compound & symmetry & system & method & remark & result \\
\hline
HfRhPtZn & I-4m2 & - & HISS+SOC & - & N(E) within ~0.2 eV of E$_F$ 0.224 states/eV per atom; average v$_F$ 9.060 10⁵ m/s \\
WRe$_2$S$_5$Te & Cm, no. 8 & - & r2SCAN+D3(BJ) & - & density 8.032 g/cm^3; mean distance to the closest neighbouring atom 2.399 Å; a-axis length 13.10 Å; b lattice parameter 3.130 Å; lattice parameter c 9.942 Å; lattice parameter β (conventional cell) 121.1 degrees \\
Sn4SiGe5 & Imm2 & - & r2SCAN & - & longest Si bond length in the first coordination shell 2.486 Å \\
ZrNiCu & I4mm, no. 107 & at the lattice parameters of TiNiCu & r2SCAN & - & mean distance to the closest neighbouring atom 2.507 Å; average Zr-site bond length (10 nearest neighbors) 2.582 Å \\
SnHgS$_2$ & R3m, no. 160 & - & PET-OMAD-S (machine-learned potential) & - & ΔH$_f$ -0.26 eV per atom \\
ZrTaNbRu$_3$ & P4mm, no. 99 & - & r2SCAN & - & V/N 16.3 Å3/atom \\
CuAsSe & P$\bar{3}$m1, no. 164 & - & HISS+SOC & - & computed bandgap energy 0.00 eV \\
Sc$_3$Hf$_2$ZrIr$_6$ & C2/m, no. 12 & - & r2SCAN & - & V/N 17.1 Å3/atom \\
PtCuAg$_2$ & P4mm, no. 99 & - & r2SCAN & - & intrinsic resistivity at 300 K 3.6 μΩ cm \\
Ru4PtAl5 & P4/mmm & - & PBEsol & - & lowest optical phonon frequency at Γ (imaginary shown as negative) 69.72 1/cm; ρ$_{ab}$ (phonon-limited, 300 K) 9.623 μΩ cm; ρ$_c$ (phonon-limited, 300 K) 19.79 μΩ cm; electron-phonon coupling constant λ 0.324; electron mean free path λ (300 K) 8.775 nm \\
Zr$_2$TaRu$_6$Zn$_3$ & Cmmm, no. 65 & - & AM05 & - & N(E) within ~0.4 eV of E$_F$ 0.870 states/eV per atom \\
beta1-Ni$_3$Si & - & uniaxial strain ∥ [110]: +2%, transverse dimensions constant & r2SCAN & - & mean distance to the closest neighbouring atom 2.450 Å; distance from nickel to the closest atom in its first coordination shell 2.450 Å; longest Ni bond length in the first coordination shell 2.499 Å \\
ZrIr$_2$Zn & P4/mmm, no. 123 & - & PBEsol & - & N(E) within ~0.2 eV of E$_F$ 0.224 states/eV per atom; average v$_F$ 5.766 10⁵ m/s \\
Ta$_2$W$_3$Ni & R$\bar{3}$m, no. 166 & - & PBEsol & without LO-TO splitting & ω$_{max}$(Γ) 317 1/cm \\
TaAl$_2$ & P4/mmm, no. 123 & - & r2SCAN-L & - & N(E) within ~0.4 eV of E$_F$ 0.598 states/eV per atom \\
RbAgTe & P4/nmm, no. 129 & - & PET-OMAD-S (machine-learned potential) & - & isotropic shear modulus μ (Hill approximation) 10.79 GPa; isotropic Young's modulus in the Voigt–Reuss–Hill (VRH) scheme 27.83 GPa; elastic modulus C$_{11}$ 45.60 GPa; elastic modulus C$_{12}$ 7.45 GPa; elastic modulus C$_{13}$ 15.25 GPa; elastic modulus C$_{33}$ 31.40 GPa \\